First-principles data

B2GP-PLYP-D3(BJ)//ωB97X-D3(BJ) predicts that the gas-phase ion-pair formation e⁻ + ZnEt(NMe2) → Zn(NMe2)⁻ + C2H5⁺ + e⁻ (remark: not checked against measurements) has a thermochemical threshold energy at 0 K of 9.65 eV.
r2SCAN-D4//ωB97X-D3(BJ) predicts that the gas-phase ion-pair dissociation e⁻ + SiH2Cl → SiHCl⁺ + H⁻ + e⁻ (remark: not checked against measurements) has a thermochemical threshold energy at 0 K of 10.96 eV.
ωB97M-V//ωB97X-D3(BJ) gives the reaction TiF2(NH2)(g) + e⁻ → TiF2(g) + NH2⁺(g) + 2e⁻ (remark: not checked against measurements) a thermochemical threshold energy at 0 K of 15.18 eV.
CCSD(T)//ωB97X-D3(BJ) predicts that the gas-phase dissociative electron attachment e⁻ + InH2(OSiMe3) → InH2 + OSiMe3⁻ (remark: not checked against measurements) has a thermochemical threshold energy at 0 K of 1.22 eV.
B2GP-PLYP-D3(BJ)//ωB97X-D3(BJ) gives the gas-phase ion-pair formation e⁻ + HfCl3(NEt2) → HfCl3⁻ + NEt2⁺ (rearranged) + e⁻ (remark: not checked against measurements) a thermochemical threshold energy at 0 K of 8.11 eV.
PBE0-D3(BJ)//ωB97X-D3(BJ) predicts that the gas-phase dissociative ionization e⁻ + WOCl4(NCMe) → WCl4(NCMe) + O⁺ + 2 e⁻ (NCMe: acetonitrile) (remark: not checked against measurements) has a thermochemical threshold energy at 0 K of 19.40 eV.
PBE0-D3(BJ)//ωB97X-D3(BJ) gives the gas-phase ion-pair dissociation e⁻ + NbOF → NbF⁺ + O⁻ + e⁻ (remark: not checked against measurements) a thermochemical threshold energy at 0 K of 13.27 eV.
PBE0-D3(BJ)//ωB97X-D3(BJ) predicts that the gas-phase ion-pair formation e⁻ + InFBr → InBr⁺ + F⁻ + e⁻ (remark: not checked against measurements) has a thermochemical threshold energy at 0 K of 8.65 eV.
CCSD(T)//ωB97X-D3(BJ) predicts that the gas-phase DEA channel Ge(SiH3)3 + e⁻ → Ge(SiH3)2 + SiH3⁻ (remark: not checked against measurements) has a thermochemical threshold energy at 0 K of 0.99 eV.
ωB97M-V//ωB97X-D3(BJ) predicts that the gas-phase dissociative electron attachment e⁻ + InH2(NHtBu) → InH2⁻ + NHtBu (remark: not checked against measurements) has a thermochemical threshold energy at 0 K of 1.68 eV.
B2GP-PLYP-D3(BJ)//ωB97X-D3(BJ) predicts that the gas-phase dissociative electron attachment e⁻ + TiCl2(NMe2)2 → TiCl(NMe2)2 + Cl⁻ (remark: not checked against measurements) has a thermochemical threshold energy at 0 K of 1.25 eV.
ωB97M-V//ωB97X-D3(BJ) gives the gas-phase DEA channel CH2SH + e⁻ → CH2 + SH⁻ (parent molecule: sulfanylmethyl radical) (remark: not checked against measurements) a thermochemical threshold energy at 0 K of 1.60 eV.
r2SCAN-D4//ωB97X-D3(BJ) predicts that the gas-phase dissociative ionization e⁻ + PCl2(OtBu) → PCl2⁺ + OtBu + 2 e⁻ (remark: not checked against measurements) has a thermochemical threshold energy at 0 K of 12.11 eV.
PBE0-D3(BJ)//ωB97X-D3(BJ) gives the gas-phase dissociative electron attachment e⁻ + BMeEt → BEt + CH3⁻ (remark: not checked against measurements) a thermochemical threshold energy at 0 K of 3.58 eV.
r2SCAN-D4//ωB97X-D3(BJ) gives the gas-phase ion-pair dissociation e⁻ + GeFCl → GeCl⁺ + F⁻ + e⁻ (remark: not checked against measurements) a thermochemical threshold energy at 0 K of 9.64 eV.
B2GP-PLYP-D3(BJ)//ωB97X-D3(BJ) gives the gas-phase dissociative ionization e⁻ + SeH(SiMe3) → Se(SiMe3)⁺ + H + 2 e⁻ (remark: not checked against measurements) a thermochemical threshold energy at 0 K of 11.58 eV.